First-principles data

| compound | functional | remark | result |
|---|---|---|---|
| K0.5Na0.5Ta0.5Sb0.5O3/LaAlO3 on LSAT(001) | a dielectric-dependent hybrid+SOC | - | hole barrier from the first layer into the second -0.670 eV; computed first layer's gap 5.485 eV; computed second layer's gap 5.449 eV |
| β-Ga2O3/β-Al0.75In0.25GaO3 on β-AlGaO3(001) | a dielectric-dependent hybrid+SOC | - | electron barrier from the first layer into the second 0.404 eV; computed first layer's gap 5.256 eV; computed second layer's gap 5.632 eV |
| Fm-3m PbSe(100) covered by P4_32_12 Y2Ge2O7(001) | r2SCAN+rVV10 | - | shortest distance across 2.29 Å |
| R-3m RbNdO2(10-14) with a C2/c SrGa4O7(110) overlayer | r2SCAN+rVV10 with HSE06 band edges | 4f levels left out | valence offset (film less substrate) -0.55 eV; conduction offset (film less substrate) -0.96 eV |
| C2/m Ni3Sn4(001)/Pa-3 MgSe2(100) stack | r2SCAN+rVV10 with HSE06 band edges | this method failed a lab check: a barrier's change between two metals on one substrate | electron barrier 1.64 eV; hole barrier 1.02 eV |
| MgTe–CdTe heterointerface, strained to CdTe (001) | HSE06+SOC | - | electron barrier from the first layer into the second -1.006 eV; hole barrier from the first layer into the second -0.663 eV; computed first layer's gap 2.935 eV; computed second layer's gap 1.266 eV |
| Y3Ge5/ZnSe(001) stack | r²SCAN | - | interface energy -0.96 J/m² |
| ScAs/N-terminated diamond(110) stack | r²SCAN | - | interface energy 3.92 J/m² |